Simulation summary

Crystal & System & Method & Remark & Result \\
\hline
wurtzite GaN & Os_Ga, charge +1, atom: N with 1 Os at 1.96 Å and 3 Ga at 1.98 to 1.99 Å, 2.0 Å from the defect & r2SCAN & - & ground-state q_Bader(N) -1.42 e; N Bader charge variation ΔQ with respect to the perfect lattice 0.19 e \\
pristine (101̄0) facet of β-phase Si₃N₄ & surface N atom (bonded to 4 Si; 1.9 Å below the adsorbate-free surface's top heavy atom; one of 2 alike) beside reacted AlCl3 (split into AlCl (on N) and 2 × Cl (on Si)), θ = 0.76 nm⁻² & r2SCAN on r2SCAN+rVV10 geometries & other products may be lower & Bader atomic charge q(N) in the electronic ground state -2.29 e; final-state Bader charge of N, including the core-hole charge -1.75 e \\